First-principles data

Within DFT (r2SCAN), GaNi₂O₄ (#227) is found to have a volume of 9.8 Å³ per atom.

Al₇₂N₂₄O₇₁S (#8) was studied in DFT (r2SCAN), where its volume equals 9.1 Å³ per atom.

HgO₁₆Pb₁₅ (#8) was studied in HSE06+D3, where its volume equals 18.5 Å³ per atom.

Within DFT (r2SCAN), IrSb2 (P21/c) is found to have a volume of 22.4 Å³ per atom.